Cs3TlSn2Cl12 (space group P-4m2, tetragonal); DFT-r2SCAN; E_mix (ref. Tl2SnCl6 and Cs2SnCl6, both Fm-3m): 3.132 meV per atom